First-principles data

Q: What does GGA-PBEsol give for Ga substituting for B in Pd13B2 (P-1) (1 in 4)?
A: The N(E) within ~0.4 eV of EF is 1.062 states/eV per atom.

Q: What does DFT-LDA give for a neutral copper-on-aluminum antisite (site 1 of 3) in Al6Cu6Ti (C2/m) (supercell of 26 atoms)?
A: The N(E) within ~0.4 eV of EF is 0.359 states/eV per atom.

Q: What does HSE12s give for AlGa2Ca5 (Fmmm)?
A: The N(E) within ~0.4 eV of EF is 0.594 states/eV per atom.

Task: estimate the r²SCAN result for AlFe2Ge (Pm-3m).
Answer: N(E) within ~0.4 eV of EF 0.867 states/eV per atom

Task: estimate the r2SCAN+D3(BJ)-ATM result for Ta2PtAl3 (R-3m).
Answer: N(E) within ~0.4 eV of EF 0.436 states/eV per atom

Task: estimate the HSE result for a substitutional germanium impurity at the boron site (next to 1 C) in B6C (R-3m) (substituted fraction x = 1/48).
Answer: N(E) within ~0.4 eV of EF 0.036 states/eV per atom

Q: What does GGA-PBEsol give for a neutral vacancy on the zinc sublattice (site 2 of 3) in Zn4Cu3La2Mg (P-4m2) (supercell of 40 atoms)?
A: The N(E) within ~0.4 eV of EF is 0.691 states/eV per atom.

Q: What does BEEF-vdW give for a substitutional tantalum impurity at the titanium site (14-fold site) in AlInCu2Ni2Ti2 (P-4m2) (substituted fraction x = 1/8)?
A: The N(E) within ~0.4 eV of EF is 0.475 states/eV per atom.

Task: estimate the BLYP result for Pt7Sb (Fm-3m).
Answer: N(E) within ~0.4 eV of EF 0.999 states/eV per atom

Q: What does SG4 give for PbSnPd6Mg4 (C2/m)?
A: The N(E) within ~0.4 eV of EF is 0.371 states/eV per atom and the mixing enthalpy with respect to P-3m1 Mg2Pd3Sn and P-3m1 Mg2Pd3Pb is -0.434 meV per atom.

Task: estimate the vdW-DF-C09 result for a neutral vacancy on the tin sublattice (11-fold site) in Sn2Pd3Ca2 (R3m) (supercell of 28 atoms).
Answer: N(E) within ~0.4 eV of EF 0.488 states/eV per atom

Task: estimate the optB88-vdW result for a neutral Al vacancy in Ca3Pd4Al4 (I-42m) (33-atom cell).
Answer: N(E) within ~0.4 eV of EF 0.472 states/eV per atom